First-principles data

r2SCAN+rVV10 with HSE06 band edges predicts that CaMg2As2 (10-11) (P-3m1) covered by TiSb2 (101) (I4/mcm) (remark: this method failed a lab check: a barrier's change between two metals on one substrate) has a φ_Bn of 1.21 eV and a φ_Bp of 0.63 eV. r2SCAN with hybrid band edges predicts that Al0.7Ge0.3O1.65 on Ge (remark: a learned potential made the glass; this method failed its lab check) has a conduction band offset E_c(insulator) − E_c(semiconductor) of 2.532 eV and a valence band offset E_v(semiconductor) − E_v(insulator) of 3.505 eV. r2SCAN with HSE06 band edges predicts that a VRh3/c-BN (110) stack (remark: this method failed its lab check) has a φ_Bn of 3.11 eV and a φ_Bp of 2.67 eV. r2SCAN with HSE06 band edges predicts that a NiSi2/Si (111) stack, with Al segregation (remark: this method failed its lab check) has a φ_Bn of 0.69 eV and a φ_Bp of 0.43 eV. r2SCAN with HSE06 band edges predicts that a WSi2/Ge (111) stack has a φ_Bn of 0.74 eV and a φ_Bp of -0.08 eV. r2SCAN with HSE06 band edges predicts that a RuB2/c-BN (110) stack (remark: this method failed its lab check) has a φ_Bn of 2.93 eV and a φ_Bp of 2.85 eV. r2SCAN with HSE06 band edges gives a ScSi/3C-SiC (110) stack (remark: this method failed its lab check) a φ_Bn of 0.45 eV and a φ_Bp of 1.77 eV. r2SCAN+rVV10 with HSE06 band edges gives InSb (110) (F-43m) covered by Cr3C2 (001) (Pnma) (remark: this method failed a lab check: a barrier's change between two metals on one substrate) a φ_Bn of -0.34 eV and a φ_Bp of 0.43 eV. r2SCAN+rVV10 with HSE06 band edges predicts that Co (0001) on a LiCl (110) substrate has a φ_Bn of 3.56 eV. r2SCAN with HSE06 band edges gives a ZrRu/AlN (10-10) stack (remark: this method failed its lab check) a φ_Bn of 2.16 eV and a φ_Bp of 3.44 eV. r2SCAN+rVV10 with HSE06 band edges gives LaCuOS (001) (P4/nmm) covered by PtCoO2 (0001) (R-3m) (remark: this method failed a lab check: a barrier's change between two metals on one substrate) a φ_Bn of 1.77 eV and a φ_Bp of 1.09 eV. r2SCAN+rVV10 with HSE06 band edges gives Fd-3m NdMg2(100) on Cmcm SnSe(010) (remark: this method failed a lab check: a barrier's change between two metals on one substrate; 4f levels left out) a φ_Bn of -0.14 eV and a φ_Bp of 0.63 eV. r2SCAN+rVV10 with HSE06 band edges gives BP (110) (F-43m) covered by Co2FeGa (110) (Fm-3m) (remark: this method failed a lab check: a barrier's change between two metals on one substrate) a φ_Bn of 1.23 eV and a φ_Bp of 0.72 eV. r2SCAN+rVV10 with HSE06 band edges predicts that Li2Se (111) (Fm-3m) covered by SmRh (111) (Pm-3m) (remark: this method failed a lab check: a barrier's change between two metals on one substrate; 4f levels left out) has a φ_Bn of 0.94 eV and a φ_Bp of 2.74 eV. r2SCAN with HSE06 band edges gives ReSi on Si(110), with segregated C (remark: this method failed its lab check) a φ_Bn of 0.52 eV and a φ_Bp of 0.60 eV. r2SCAN+rVV10 with HSE06 band edges gives In (101) on a GaN (10−10) substrate a φ_Bn of 1.11 eV. r2SCAN with HSE06 band edges predicts that a V/AlGaSb2 (001) stack (remark: this method failed a lab check: a barrier's change between two contacts on one III–V crystal; this method failed a lab check: a barrier's change between two nitrides or other such compounds on Si or Ge) has a φ_Bn of 0.51 eV and a φ_Bp of 0.33 eV. r2SCAN with HSE06 band edges predicts that a Tb/4H-SiC (0001) stack (remark: this method failed its lab check; 4f levels left out) has a φ_Bn of 1.25 eV and a φ_Bp of 1.88 eV. Measurements on Tb on SiC (3C) find a Schottky barrier for electrons of 0.35 eV (n-type, as-deposited contact). r2SCAN with HSE06 band edges predicts that an Er3Si5/AlGaAs2 (001) stack (remark: this method failed a lab check: a barrier's change between two contacts on one III–V crystal; this method failed a lab check: a barrier's change between two nitrides or other such compounds on Si or Ge; 4f levels left out) has a φ_Bn of 0.41 eV and a φ_Bp of 1.33 eV. r2SCAN with HSE06 band edges gives a TaNi3/4H-SiC (000-1) stack (remark: this method failed its lab check) a φ_Bn of 1.28 eV and a φ_Bp of 1.86 eV. r2SCAN with HSE06 band edges predicts that a TiGa3/Si (111) stack (remark: this method failed its lab check) has a φ_Bn of 0.61 eV and a φ_Bp of 0.51 eV. HSE predicts that H_i at the CoSi2(001)/Si0.5Ge0.5(001) interface (1.62×10¹⁴ per cm²) (remark: a nearly equal site gives another shift; an idealized interface; the same calculation in r2SCAN failed its lab check) has an electron Schottky barrier height of 0.73 eV and a Schottky barrier height for holes of 0.20 eV. r²SCAN predicts that the TiN(001)/Si(001) contact (remark: an idealized interface; this method failed its lab check) has an electron Schottky barrier height of 0.54 eV and a Schottky barrier height for holes of 0.24 eV. r2SCAN+rVV10 with HSE06 band edges gives YOF (0001) (R-3m) covered by Ru5Si3 (010) (Pbam) (remark: this method failed a lab check: a barrier's change between two metals on one substrate) a φ_Bn of 3.06 eV and a φ_Bp of 3.60 eV.